{"formula": "scheelite-type VYO4", "xc": "a search for hops corrected in HSE06 (with a learned potential, which alone relaxed some or all structures)", "migration barrier for interstitial H in all three directions, by HSE06 [eV]": 0.593}